First-principles data

According to r2SCAN, Co6HfZr2Si6 (C2/m) (+3% biaxial strain in the (100) plane) has a near-Fermi-level density of states (DOS, window half-width ≈ 0.4 eV) of 0.608 states/eV per atom, an energy difference ΔE with respect to the unstrained lattice of 25.91 meV/atom and an average of the two in-plane principal stresses (tension taken as positive) of 9.468 GPa.